{"compound": "MgVCrO4", "space_group": "I41/a", "system": "random solid solution", "method": "hybrid DFT (HSE06)", "calculated E_g [eV]": 2.91}
{"compound": "WS1.727Te0.273", "space_group": "R3m", "system": "random solid solution", "method": "hybrid DFT (HSE06)", "calculated E_g [eV]": 1.63}
{"compound": "Cd0.364Zn0.636Se", "space_group": "P63mc", "system": "random solid solution", "method": "hybrid DFT (HSE06)", "calculated E_g [eV]": 2.08}
{"compound": "BaV4O9", "space_group": "P2/c", "method": "r2SCAN+U", "calculated E_g [eV]": 1.14}
{"compound": "CsCl-type TiRu", "method": "DFT (r2SCAN)", "calculated E_g [eV]": 0.00, "observed": "band gap 0 eV (B2, a metal, no gap)"}
{"compound": "Cu2ZnSn0.875Ge0.125S4", "space_group": "Pmn21", "system": "random alloy", "method": "hybrid DFT (HSE06)", "calculated E_g [eV]": 1.28}
{"compound": "Bi", "space_group": "I4/mmm", "method": "r2SCAN+rVV10", "calculated E_g [eV]": 0.00, "observed": "Bi (phase not stated): band gap 0.8 eV (monolayer, planar honeycomb bonded to SiC(0001), topologically nontrivial gap)"}
{"compound": "Cu4FeGe2S7", "space_group": "C2", "method": "DFT (r2SCAN)", "calculated E_g [eV]": 0.83}
{"compound": "BaNi0.5Co0.5O3", "space_group": "P63/mmc", "system": "random alloy", "method": "hybrid DFT (HSE06)", "calculated E_g [eV]": 2.83}
{"compound": "Sn0.881Si0.119O2", "space_group": "P42/mnm", "system": "random alloy", "method": "hybrid DFT (HSE06)", "calculated E_g [eV]": 2.89}
{"compound": "Zr0.1Hf0.9O2", "space_group": "P21/c", "system": "random solid solution", "method": "hybrid DFT (HSE06)", "calculated E_g [eV]": 5.58}
{"compound": "Sn0.762Mo0.238S2", "space_group": "P-3m1", "system": "random solid solution", "method": "hybrid DFT (HSE06)", "calculated E_g [eV]": 0.77}
{"compound": "Mg0.625Ni0.375S", "space_group": "Fm-3m", "system": "random solid solution", "method": "hybrid DFT (HSE06)", "calculated E_g [eV]": 2.46}
{"compound": "Al0.75Mo0.25N", "space_group": "P63mc", "system": "random solid solution", "method": "hybrid DFT (HSE06)", "calculated E_g [eV]": 1.09}
{"compound": "InN0.979As0.021", "space_group": "P63mc", "system": "random solid solution", "method": "hybrid DFT (HSE06)", "calculated E_g [eV]": 0.55}
{"compound": "Mg2V3O8", "space_group": "C2/m", "method": "r2SCAN+U", "calculated E_g [eV]": 0.86}
{"compound": "MnGaGe", "space_group": "P4/nmm", "method": "DFT (r2SCAN)", "calculated E_g [eV]": 0.00}
{"compound": "Cd0.75Mg0.25Se", "space_group": "P63mc", "system": "random solid solution", "method": "hybrid DFT (HSE06)", "calculated E_g [eV]": 2.05}
{"compound": "Pb0.745Ba0.255S", "space_group": "Fm-3m", "system": "random solid solution", "method": "hybrid DFT (HSE06)", "calculated E_g [eV]": 1.91}
{"compound": "Cu1.5Ag0.5O", "space_group": "Pn-3m", "system": "random alloy", "method": "hybrid DFT (HSE06)", "calculated E_g [eV]": 1.65}
{"compound": "In0.933B0.067As", "space_group": "F-43m", "system": "random solid solution", "method": "hybrid DFT (HSE06)", "calculated E_g [eV]": 0.48}
{"compound": "BaAgBi0.5P0.5", "space_group": "P63/mmc", "system": "random solid solution", "method": "hybrid DFT (HSE06)", "calculated E_g [eV]": 0.51}
{"compound": "CuGaTe0.208S1.792", "space_group": "I-42d", "system": "random solid solution", "method": "hybrid DFT (HSE06)", "calculated E_g [eV]": 1.94}
{"compound": "Sr0.75Ba0.25WO4", "space_group": "I41/a", "system": "random solid solution", "method": "hybrid DFT (HSE06)", "calculated E_g [eV]": 6.14}